## quadruple perovskite CaCu3Mn4O12 (Im-3), Bi substituting for Mn, 1 in 8
PBEsol results
remark: doubtful: the moment doesn't fit the electron count, so bands are partly filled on this k-mesh
N(E) within ~0.4 eV of EF: 0.228 states/eV per atom
spin polarisation of the electronic states near the Fermi level: -0.69 %
M_tot per cell: 15.6 μ_B
largest single-site spin moment (m_max): 2.346 μ_B

## PtPd2Ge4 (R-3m), Au substituting for Pt, 1 in 4
BEEF-vdW results
N(E) within ~0.4 eV of EF: 0.361 states/eV per atom

## TiNb3 (Fm-3m), Sc substituting for Ti, 1 in 8
r²SCAN results
N(E) within ~0.4 eV of EF: 1.570 states/eV per atom

## Hf₅Sb₃ (hafnium antimonide) (Fmmm, #69), neutral hafnium vacancy (4-fold site), 32-atom supercell
v2-sregTM results
N(E) within ~0.4 eV of EF: 0.549 states/eV per atom

## Ba3ScSn2O9 (P-3m1)
HSE06 results
N(E) within ~0.4 eV of EF: 0.527 states/eV per atom

## Ni3CuAl4 (Im-3m), neutral Cu vacancy, 32-atom cell
vdW-DF2 results
N(E) within ~0.4 eV of EF: 0.366 states/eV per atom

## Nb₄WC₂N₃ (P-6m2, #187), neutral niobium antisite on the tungsten site, 40-atom supercell
HSE06 results
N(E) within ~0.4 eV of EF: 0.274 states/eV per atom

## Hf5Te4 (I4/m), Sr substituting for Hf (13-fold site), 1 in 15
HSE06 results
N(E) within ~0.4 eV of EF: 0.454 states/eV per atom

## La₈Ir₃Te₄Se (R-3m, #166), neutral lanthanum antisite on the iridium site, 32-atom supercell
HSE06 results
N(E) within ~0.4 eV of EF: 0.570 states/eV per atom

## IrRh6Zn (P4/mmm), neutral Zn vacancy, 32-atom cell
PBEsol results
N(E) within ~0.4 eV of EF: 1.126 states/eV per atom

## NpSi2 (C2/c), Ca substituting for Np, 1 in 8
LDA results
N(E) within ~0.4 eV of EF: 1.772 states/eV per atom
spin polarisation of the electronic states near the Fermi level: 9.37 %
M_tot per cell: 3.767 μ_B
largest single-site spin moment (m_max): 3.314 μ_B

## GdCoC (gadolinium cobalt carbide) (P4₂/mmc, #131), gadolinium-site yttrium, 25% Y doping
r²SCAN+SOC results
N(E) within ~0.4 eV of EF: 0.487 states/eV per atom
M_tot per cell: 24.36 μ_B
largest single-site spin moment (m_max): 6.725 μ_B
magnitude of the largest atomic orbital magnetic moment: 0.027 μ_B

## Ca₅Pd₂Ge (calcium palladium germanide) (Fmmm, #69)
HSE06 results
N(E) within ~0.4 eV of EF: 0.438 states/eV per atom

## intermetallic LaCu₁₀In (Pmmm, #47), neutral copper vacancy (site 3 of 5), 24-atom supercell
PBEsol results
N(E) within ~0.4 eV of EF: 0.408 states/eV per atom

## intermetallic LaYPd₅Ga₂ (P4/mmm, #123)
HSE12 results
N(E) within ~0.4 eV of EF: 0.370 states/eV per atom

## intermetallic Ta₅Ru₆Cu (Immm, #71)
r²SCAN results
N(E) within ~0.4 eV of EF: 0.710 states/eV per atom

## Sc₂₀TaGe₁₁ (scandium tantalum germanide) (Amm2, #38)
PBEsol results
N(E) within ~0.4 eV of EF: 0.742 states/eV per atom

## L12 Ni3Ge (Pm-3m), Si substituting for Ge, 1 in 8
r²SCAN results
N(E) within ~0.4 eV of EF: 0.638 states/eV per atom

## intermetallic YPt₅Pd₂ (Pbam, #55), palladium-site copper, on 1 of 8 sublattice sites
HSE06 results
N(E) within ~0.4 eV of EF: 0.615 states/eV per atom

## intermetallic TiCoAl₅ (P4/mmm, #123)
LDA results
N(E) within ~0.4 eV of EF: 0.428 states/eV per atom

## La₄SbTe₂S (P2/m, #10)
r²SCAN results
N(E) within ~0.4 eV of EF: 0.512 states/eV per atom

## NbTi₅C₆ (niobium titanium carbide) (P2/m, #10), neutral niobium antisite on the titanium site (site 2 of 3), 24-atom supercell
HISS results
N(E) within ~0.4 eV of EF: 0.164 states/eV per atom

## Ta₂W₃C₅ (tantalum tungsten carbide) (P-6m2, #187), neutral tungsten antisite on the tantalum site, 40-atom supercell
r²SCAN results
N(E) within ~0.4 eV of EF: 0.384 states/eV per atom

## Ge₃Sb₂Se₃Te₃ (P1, #1), neutral tellurium vacancy (next to 6 Sb), 33-atom supercell
HSE06 results
remark: doubtful: the average over energy may be far from the value at the Fermi level itself, and can even change the other way
N(E) within ~0.4 eV of EF: 0.153 states/eV per atom

## SnGe₁₁ (tin germanide) (Pmm2, #25)
PBEsol results
N(E) within ~0.4 eV of EF: 0.056 states/eV per atom

## intermetallic Ta₂RuPt (I4/mmm, #139)
r²SCAN+SOC results
N(E) within ~0.4 eV of EF: 0.703 states/eV per atom

## YbRh2Si2 (I4/mmm)
MS2 results
N(E) within ~0.4 eV of EF: 0.321 states/eV per atom

## Fe4Pd5 (I4/mmm), Co substituting for Fe, 1 in 12
PBEsol results
N(E) within ~0.4 eV of EF: 0.915 states/eV per atom
spin polarisation of the electronic states near the Fermi level: -53.32 %
M_tot per cell: 39.07 μ_B
largest single-site spin moment (m_max): 3.005 μ_B

## Ti₄AuSbN₂ (P-6m2, #187), antimony-site lead, on 1 of 4 sublattice sites
HSE06 results
N(E) within ~0.4 eV of EF: 0.534 states/eV per atom

## RuCuO₄ (ruthenium copper oxide) (Pnc2, #30)
r²SCAN+rVV10 results
N(E) within ~0.4 eV of EF: 0.550 states/eV per atom

## HfWSi (hafnium tungsten silicide) (Pnma, #62), tungsten-site rhenium, on 1 of 8 sublattice sites
LAK results
N(E) within ~0.4 eV of EF: 0.395 states/eV per atom

## intermetallic WMo₃Ru₁₂ (P-6m2, #187), neutral tungsten antisite on the ruthenium site (next to 2 Mo, 8 Ru and 2 W), 48-atom supercell
r²SCAN results
N(E) within ~0.4 eV of EF: 0.925 states/eV per atom